We ran r2SCAN meta-GGA on ζ-Mn2N (space group Pbcn) and found that its αa (300 K) is 11.9 ppm/K, its coefficient of linear thermal expansion (CLTE) parallel to b at 300 K is 8.4 ppm/K and its axial thermal expansivity αc at 300 K is 19.3 ppm/K. We ran r2SCAN meta-GGA on B2O6PtSr (space group R-3) and found that its maximum phonon frequency is 1353 1/cm, its maximum ωLO(Γ) is 1351 1/cm, its DOS-weighted average phonon frequency ωav is 527 1/cm, its Debye characteristic temperature from the first moment of the phonon spectrum is 1011 K, its largest gap in the vibrational density of states (VDOS) is 243 1/cm and its ZPVE is 98.1 meV atom⁻¹. We ran r²SCAN+rVV10 on Ag2ScGaSe4 (space group I-4) and found that its heat capacity per unit mass at constant volume and 298 K is 0.293 J/(g K). When Au2BaGeS2Se2 (space group C2) is calculated with r2SCAN meta-GGA (remark: signs depend on the cell's orientation), the NLO coefficient d16 is 22.6 pm/V, the NLO coefficient d23 is -11.9 pm/V, the NLO coefficient d14 is -9.47 pm/V and the NLO coefficient d22 is -4.34 pm/V.